Simulation summary

Q: What does r2SCAN+rVV10 give for a Si atom (bonded to H and 3 N, and to N of the surface) of intact adsorbed SiH(NMe2)3 on clean (0001) surface of β-Si3N4 (surface concentration Γ = 0.67 nm⁻²) (remark: the surface is metastable, as it has a lower form; at best metastable, as a reacted form is lower)?
A: The bond length Si-H is 1.47 Å, the shortest bond length Si-N is 1.74 Å, the longest bond length Si-N is 1.91 Å, the bond length Si-N (to the surface) is 2.22 Å and the height above the adsorbate-free surface's top heavy atom is 2.1 Å.

Q: What does r2SCAN+rVV10 give for a Si atom (in SiH3; bonded to 3 H, and to N of the surface) of the adsorbed product of the step N-H* + SiH3(NiPr2) → N-SiH3* + HNiPr2 on fully NH-covered TiN(111), with NH on the N sites that continue the bulk lattice (surface concentration Γ = 1.08 nm⁻²) (remark: an idealized termination; the product may have lower forms)?
A: The bond length Si-H is 1.50 Å, the bond length Si-N (to the surface) is 1.70 Å and the height above the adsorbate-free surface's top heavy atom is 1.7 Å.